Calculated properties

According to HSE06 ΔSCF on r2SCAN geometries, As on Ga's site next to Si on Ga's site in zinc-blende GaAs (F-43m) (charge +1, atom: As with 4 As at 2.53 to 2.73 Å, part of the defect) (remark: such values missed their lab check; one k-point can split like atoms by about 0.3 eV) has an As 3d core-level shift relative to the perfect crystal of 1.10 eV.